Simulation summary

BaCa2I6 (space group R-3m) by rev-vdW-DF2 => calculated bandgap energy 2.94 eV
BaB2HfO6 (space group R-3) by MACE-MPA-0+D3(BJ) (machine-learned potential) => ΔHf -3.20 eV per atom
La2HfZrGe2 (space group #71) by PET-OMat-S (machine-learned potential) => ΔHf -0.62 eV per atom
NbV5In2 (space group #139) by DFT (LDA) => mean density of states in a window of roughly ±0.4 eV centred on EF 0.799 states/eV per atom, enthalpy of mixing ΔH_mix from the P4/mmm end members Nb3In and V3In 33.85 meV/atom
Cs2La2SSe3 (space group #156), (0001)-plane biaxial strain: +1.5% by WC => V/N 34.7 Å3/atom
Cd5Se3Te2 (space group #44), (010)-plane biaxial strain: +1.6% by PET-OMAD-S+D3(BJ) (machine-learned potential) => frequency of the lowest Γ-point optical mode (negative values denote imaginary frequencies) 26.53 1/cm
CaZnCu (space group P4/nmm) by DFT-PBEsol => bulk modulus B0 49 GPa
Be2Sn2P3As (space group #5), (001)-plane biaxial strain: -1.2% by DFT-PBEsol (remark: doubtful) => average ε∞ 11.82, directionally averaged long-wavelength refractive index 3.438
ScAsS3 (space group R3c) by r2SCAN+D3(BJ)-ATM => average ε∞ 6.775, directionally averaged long-wavelength refractive index 2.603
fluorite-type iron disilicide, (001)-plane biaxial strain: +2.4% by MS2 => mean density of states in a window of roughly ±0.2 eV centred on EF 0.881 states/eV per atom, mean carrier speed at the Fermi energy 4.110 10⁵ m/s, strain energy Es 5.223 meV/atom, mean in-plane stress σ∥ (positive = tensile) 3.234 GPa
InAl2P2As (space group P3m1) by GFN1-xTB (tight binding) => single-crystal elastic constant C44 20.23 GPa, νH 0.329, Vickers hardness (empirical model) 3.886 GPa, longitudinal acoustic velocity (polycrystalline average) 5.246 km/s, transverse sound velocity vt of the polycrystalline aggregate 2.651 km/s, θD^el 310.7 K
CdNbAu2 (space group #123) by DFT-HSE06 => θD^el 217.1 K